compound; space group; system; theory; remark; result
wurtz-stannite Ag2CdGeS4; -; N dopant on a S site, 2a site at x = 0, y = 0.38, z = 0.87, growth conditions giving the lowest defect formation energy; r²SCAN with HSE06 band edges; -; "energy of formation for net charge +1 with the electron chemical potential at the VBM 3.47 eV; energy of formation for net charge 0 with the electron chemical potential at the VBM 3.07 eV; energy of formation for net charge -1 with the electron chemical potential at the VBM 3.87 eV"
GaS3Sb; Pnma; (111) surface plane, terminated by S (out of GaS) over GaS, SbS, Ga (out of GaS) and S; r²SCAN+rVV10; -; theoretical E_gap at the surface 1.65 eV
Cu2MgSnTe4; I-4; Zn dopant on a Cu site, 2a site at x = 0, y = 0, z = 0, growth conditions giving the lowest defect formation energy; r²SCAN+rVV10 with HSE06 band edges; -; "energy of formation for net charge +1 with the electron chemical potential at the VBM -0.06 eV; energy of formation for net charge 0 with the electron chemical potential at the VBM 0.63 eV"
Al2Ge2O7; C2/c; Ga dopant on a Ge site; r²SCAN with HSE06 band edges; -; "transition level ε(1+/0) measured from the VBM 0.49 eV; transition level ε(1+/0) measured down from the CBM 5.13 eV; transition level ε(0/1-) measured from the VBM 1.66 eV; transition level ε(0/1-) measured down from the CBM 3.97 eV"
chalcopyrite AgAlS2; I-42d; Mg on Al's site; r²SCAN with HSE06 band edges; -; "transition level ε(0/1-) measured from the VBM 0.30 eV; transition level ε(0/1-) measured down from the CBM 2.86 eV"
AgBiS2; R-3m; (10-14) surface, ending in AgBiS2 over AgBiS2; r²SCAN; -; theoretical E_gap at the surface 0.78 eV
Ca4Bi2O; I4/mmm; (001) surface, ending in Ca over Bi, from the bulk band edges; HSE06; -; ionisation energy 4.00 eV
Cu4HfTe4; I-42m; (112) surface plane, terminated by Hf over Te, from the bulk band edges; r²SCAN+rVV10; -; EA 2.47 eV
Al2La4O9; P21/c; Mg dopant on an Al site, 4e (0.15, 0.19, 0.62); DD-RSH-CAM; further charges may be stable; "transition level ε(1+/0) measured from the VBM 1.48 eV; transition level ε(1+/0) measured down from the CBM 5.73 eV; transition level ε(0/1-) measured from the VBM 1.99 eV; transition level ε(0/1-) measured down from the CBM 5.21 eV"
Ca3TeO6; P21/c; interstitial O, in the growth that favours it most; r²SCAN with HSE06 band edges; -; defect formation energy at mid-gap 2.42 eV
LaxY1−xNbO4 (x = 0.9); C2/c; chemically disordered alloy; r²SCAN; -; "average nearest-neighbor distance d(La–O) 2.50 angstrom; average nearest-neighbor distance d(Y–O) 2.40 angstrom"
Cu2O4Sc; I41/a; (101) surface plane, terminated by O over ScO, from the bulk band edges; r²SCAN; -; ionisation energy 5.43 eV